{"formula": "WC-type ZrS", "xc": "r2SCAN+rVV10", "bulk elastic modulus [GPa]": 151}
{"formula": "WAs2Te2", "sg": "R3m", "xc": "r2SCAN+rVV10", "bulk elastic modulus [GPa]": 35}
{"formula": "SnGa2CdAs4", "sg": "I-42m", "xc": "r2SCAN+rVV10", "bulk elastic modulus [GPa]": 65}
{"formula": "Ru2Ni2La2PbSrO12", "sg": "P1", "xc": "r2SCAN", "bulk elastic modulus [GPa]": 162}
{"formula": "Nb2SiTe4", "sg": "P21/c", "case": "spin-unpolarized", "xc": "r2SCAN+rVV10", "bulk elastic modulus [GPa]": 40}
{"formula": "ScZr3", "sg": "Pm-3m", "xc": "r2SCAN", "bulk elastic modulus [GPa]": 80}
{"formula": "ZrTlCsTe2Se", "sg": "P21/c", "xc": "r2SCAN", "bulk elastic modulus [GPa]": 12}
{"formula": "alumotantite (TaAlO4)", "xc": "r2SCAN", "bulk elastic modulus [GPa]": 262}
{"formula": "TiPd3O8", "sg": "Pm", "xc": "r2SCAN", "bulk elastic modulus [GPa]": 84}
{"formula": "CuHgZnGaTe4", "sg": "I-4", "xc": "r2SCAN", "bulk elastic modulus [GPa]": 49}
{"formula": "ZnHgCuAgBr6", "sg": "C2", "xc": "r2SCAN+rVV10", "bulk elastic modulus [GPa]": 20}
{"formula": "LiYSnBi", "sg": "P4/nmm", "xc": "r2SCAN", "bulk elastic modulus [GPa]": 44}